Calculated properties

[GGA-PBEsol] hexagonal SnRu₄N₂O (P6̄m2, hexagonal): DOS near E_F (about ±0.2 eV) = 0.970 states/eV per atom
[r²SCAN] rhombohedral Al₃CuTi₂ (R3̄m, rhombohedral), +0.75% biaxial strain in the (11-20) plane: DOS near E_F (about ±0.2 eV) = 0.453 states/eV per atom, degree of spin polarisation around E_F = -40.45 %, largest single-site spin moment (m_max) = 0.817 μB, strain-induced change in total energy = 1.520 meV atom⁻¹, half-trace of the in-plane stress tensor (compression negative) = 2.143 GPa
[r2SCAN+SOC] tetragonal Zn₂ZrCd (P4/mmm, tetragonal): DOS near E_F (about ±0.2 eV) = 0.416 states/eV per atom, Fermi-surface average of v_F = 6.662 10⁵ m/s
[optB88-vdW] Sc2Y (I4/mmm): DOS near E_F (about ±0.2 eV) = 1.780 states/eV per atom, Fermi-surface average of v_F = 2.510 10⁵ m/s
[revTPSS] L12 ZrAl3 (Pm-3m): DOS near E_F (about ±0.2 eV) = 0.460 states/eV per atom, Fermi-surface average of v_F = 7.141 10⁵ m/s
[v2-sregTM] PtPdIn (C2/m), +5.4% shear strain between [010] and [001]: DOS near E_F (about ±0.2 eV) = 0.331 states/eV per atom
[GGA-PBEsol] Mo3Co3Al2 (R32): DOS near E_F (about ±0.2 eV) = 0.863 states/eV per atom, Voigt–Reuss–Hill shear modulus = 60.83 GPa, aggregate Young's modulus Y (VRH) = 166.9 GPa, elastic modulus C11 = 299.9 GPa, elastic modulus C12 = 196.8 GPa, elastic modulus C13 = 156.5 GPa
[LDA] hexagonal CuAu₅ (P6̄2m, hexagonal), on the lattice of Au5Ag: DOS near E_F (about ±0.2 eV) = 0.304 states/eV per atom